Calculated properties

With r²SCAN, we obtain for La1 Rh4 Sc5 (space group P4/mmm) a cell volume per atom of 19.2 Å^3/atom.

Calculations on Ni substituting for Pt (site 5 of 5) in CrRhPt14 (space group P4/mmm) (1 in 28) with PBEsol (remark: doubtful) yield an a-axis length of 5.489 angstrom, a lattice parameter c of 7.775 angstrom, a ⟨dNN⟩ (dopant site, 12-fold coordination) of 2.709 angstrom and a ΔV_atom/V_atom of -0.852 %.

Calculations on Mg2 Mn1 S6 Sc2 (space group C2/m) with r²SCAN yield a CBM effective mass of 0.58 m_e.

Calculations on the neutral In vacancy in Hf1 In1 Zr6 (space group P4/mmm) (32-atom simulation cell) with HSE12 yield an electronic density of states near the Fermi level (within about 0.4 eV) of 0.842 states/eV per atom.

With r2SCAN+SOC, we obtain for a substitutional Sn impurity at the Tl site in Li3 Tl1 (space group Fm-3m) (site fraction 1/8) (remark: doubtful: it includes the strain energy of another functional's geometry) a ΔE_sub of -0.60 eV.

Calculations on a substitutional Hg impurity at the Au site in Au1 K1 Se1 (space group Cmcm) (site fraction 1/8) with B3LYP yield a computed E_gap (HOMO-LUMO) of 1.117 eV, a M_tot per cell of 1 μ_B and a maximum spin magnetic moment on a single atom of 0.205 μ_B.

Calculations on a substitutional Sn impurity at the Si site (site 2 of 4) in Ge3 Si2 (space group Imm2) (site fraction 1/20) with PBEsol yield a ΔE_sub of 0.26 eV.

With r²SCAN, we obtain for a substitutional O impurity at the S site (next to 2 Cu and 2 Ge) in Cu2GeS3 (copper germanium sulfide) (space group Imm2) (site fraction 1/15) an a-axis length of 3.715 angstrom, a length of lattice vector b of 11.13 angstrom, a lattice parameter c of 5.293 angstrom, a ⟨dNN⟩ (dopant site, 4-fold coordination) of 2.516 angstrom and a ΔV_atom/V_atom of -0.300 %.

Calculations on C1 Co4 Ga2 Mn2(101) surface (space group I4/mmm) (12.6 Å slab) with HSE06 (remark: doubtful: the cells may be in different spin or electronic states, so their differences needn't come from the stated change) yield an electronic density of states near the Fermi level (within about 0.2 eV) of 0.161 states/eV per atom and a spin polarisation near the Fermi level of 84.23 %.

Calculations on a substitutional Sb impurity at the Te site in In1 Na1 Se1 Te1 (space group Cc) (site fraction 1/8) with DD-r2SCANH yield a computed E_gap (HOMO-LUMO) of 1.801 eV, a M_tot per cell of 1 μ_B and a maximum spin magnetic moment on a single atom of 0.485 μ_B.

With r2SCAN+rVV10, we obtain for the (100) surface of Ti2CuH2 (space group I4/mmm) (9.3 Å film) a work function of 3.93 eV.

Calculations on Ba2 Na1 O12 Sr2 Ta3 (space group Fmmm) with r²SCAN yield a cell volume per atom of 13.8 Å^3/atom.

With PBEsol, we obtain for a substitutional Ga impurity at the Si site in Al1 Sc2 Si2 (space group C2/m) (site fraction 1/12) a ΔE_sub of 0.58 eV.

Calculations on neutral W on the Nb site in Mo2 Nb2 W3 (space group R-3m) (28-atom simulation cell) with SCAN+rVV10 yield an electronic density of states near the Fermi level (within about 0.4 eV) of 0.428 states/eV per atom.

Calculations on a substitutional Zr impurity at the Ti site in Pd1 Pt1 Ti1 (space group Pnma) (site fraction 1/8) with PBEsol yield an electronic density of states near the Fermi level (within about 0.4 eV) of 0.619 states/eV per atom.

With PBEsol, we obtain for C1 Sb1 Ti2 (space group R-3m) a cell volume per atom of 14.8 Å^3/atom.